When MoW2FeS4 [P-1] is calculated with r2SCAN (remark: doubtful: the gap is so narrow that the bands may be crossed or inverted), the calculated band gap is 0.03 eV.
We ran v2-sregTM on CrIr5 [Amm2, #38] and found that its calculated band gap is 0.00 eV.